First-principles data

With r2SCAN meta-GGA, we obtain for an O vacancy near the interface of orthorhombic Hf0.5Zr0.5O2(100) on amorphous SiO2 (4.4 Å into the amorphous SiO2 from interface 1, at a site bonded to 2 Si) (remark: one site in one model; not converged with the cell's size; the same calculation in HSE06 missed its lab check) an ε(+2/0) − E_VBM (orthorhombic Hf₀.₅Zr₀.₅O₂) of 3.41 eV.